First-principles data

In2Al3P4Sb in Cm, (010) surface, 4.1 Å film / r2SCAN / ionization potential (IP): 5.8 eV
MgLa2MnO6 (11-20) surface in R-3, film thickness 8.2 Å / HSE06 / ionization potential (IP): 6.9 eV
NaGdSe2 (11-20) surface in R-3m, film thickness 4.1 Å / HSEsol / ionization potential (IP): 6.0 eV
Al3As2Sb (10-10) surface in P6_3mc, film thickness 10.7 Å / r2SCAN / ionization potential (IP): 5.0 eV
YTaO4 (100) surface in Pmn2_1, film thickness 8.9 Å / PBEsol / ionization potential (IP): 5.2 eV
ordered W0.5Mo0.5S2, 2D sheet / r2SCAN-L / ionization potential (IP): 5.8 eV
CaSn2Se3 (010) surface in C2/m, film thickness 12.7 Å / PBEsol / ionization potential (IP): 4.8 eV
BeHgS2 in R3m, (11-20) surface, 5.6 Å film / HSE12 / ionization potential (IP): 6.7 eV
Zr2TiGeO8 (010) surface in Cmmm, film thickness 10.0 Å / r2SCAN / ionization potential (IP): 7.0 eV
LaTaN2O in P21/m, (010) surface, 3.9 Å film / HSE06 / ionization potential (IP): 4.8 eV
Zr3Se4Te2, tellurium-site sulfur (S_Te) in a sheet, 16.7% S-doped / HSE06 / ionization potential (IP): 5.5 eV
Mg2Al2S2Se3, neutral missing selenium atom (V_Se) (3-fold site) in a sheet, periodic cell with 36 atoms / LDA / ionization potential (IP): 4.9 eV
CsGaCl3 in P-1, (010) surface, 13.3 Å film / HSE06 / ionization potential (IP): 6.5 eV
CaMnCl4 in P2/m, 2D sheet, 1-layer / r2SCAN / ionization potential (IP): 7.0 eV
ordered In0.25Al0.75P0.75As0.25 (010) surface in Cm, film thickness 6.0 Å / r2SCAN+D3(BJ)-ATM / ionization potential (IP): 5.7 eV
Cu2HgSiSeTe3 (010) surface in Cm, film thickness 4.3 Å / LDA (remark: doubtful: the cells may differ in a second way, such as a distortion that only some of them made, so their differences needn't come from the stated change) / ionization potential (IP): 5.3 eV